Computed values

Calculations on LiInHf2O6 (R3) (+2% uniaxial strain along [0001]) with PBE0@PBE yield a computed band-gap energy of 6.5 eV.